{"formula": "S_Si substitutional impurity at the MoSi2(110)∥Si(001) interface", "case": "1.12×10¹⁴ cm⁻²", "xc": "DFT (r2SCAN)", "remark": "a lone dopant may differ; an idealized interface; this method failed its lab check", "impurity segregation energy (interface minus bulk MoSi2) [eV]": -2.51, "n-type SBH modulation by the interfacial dopant, relative to the undoped contact [eV]": -0.33}
{"formula": "interstitial O at the NiGe(101)/Ge(111) interface", "case": "1.79×10¹⁴ cm⁻²", "xc": "hybrid DFT (HSE06)", "remark": "another sort of site lies lower; an idealized interface; the same calculation in r2SCAN failed its lab check", "solute segregation energy ΔE_seg referenced to a bulk-like site in Ge [eV]": -0.65, "impurity segregation energy (interface minus bulk NiGe) [eV]": -2.02, "site energy inside NiGe with respect to that inside Ge [eV]": 1.38}
{"formula": "S substituting for Ge at the interface between GaAs and the Ge(001) substrate", "case": "1.55×10¹⁴ cm⁻²", "xc": "DFT (r2SCAN)", "solute segregation energy ΔE_seg referenced to a bulk-like site in Ge [eV]": -0.61, "change in ΔEv and ΔEc (GaAs − Ge) [eV]": 0.43}
{"formula": "Sn in place of Ge or Si at the interface of Ti5Si3(0001) on Si0.5Ge0.5(111)", "case": "1.88×10¹⁴ per cm²", "xc": "DFT (r2SCAN)", "remark": "another sort of site lies lower; the contact is strongly strained; an idealized interface; this method failed its lab check", "impurity segregation energy (interface minus bulk Si0.5Ge0.5) [eV]": -0.70, "impurity segregation energy (interface minus bulk Ti5Si3) [eV]": -0.89, "partitioning energy (bulk Ti5Si3 minus bulk Si0.5Ge0.5) [eV]": 0.19}